Calculated properties

At the SCAN level, rhombohedral ordered PbS<sub>0.5</sub>Te<sub>0.5</sub> (R-3m) shows an average volume per atom of 30.1 Å³/atom.